First-principles data

MnRuZn4 (Immm) was studied in MACE-MPA-0 (machine-learned potential) (remark: not the ground state), where its minimum optical phonon frequency ω_min at the Γ point (imaginary modes negative) equals 65.46 cm-1. CrN5Nb3Ru (Imm2) was studied in SevenNet-l3i5 (machine-learned potential), where its minimum optical phonon frequency ω_min at the Γ point (imaginary modes negative) equals -161.1 cm-1. Within MACE-MPA-0 (machine-learned potential), Ba4YSbS8 (Cmmm) is found to have a minimum optical phonon frequency ω_min at the Γ point (imaginary modes negative) of -56.42 cm-1. Co2Fe3Mn3Pt2 (P4mm) was studied in PET-OMat-S (machine-learned potential), where its minimum optical phonon frequency ω_min at the Γ point (imaginary modes negative) equals 57.12 cm-1.